Simulation summary

formula  theory  remark  result
TeO2 on HfNCl  r2SCAN+rVV10 with HSE06 band edges  this method failed a lab check: barrier for holes  VBO (HfNCl relative to TeO2) -0.865 eV
vertical BiOI/phosphorene heterostructure of monolayers  r2SCAN+rVV10 with HSE06 band edges  this method failed a lab check: barrier for holes  VBO (phosphorene relative to BiOI) 1.40 eV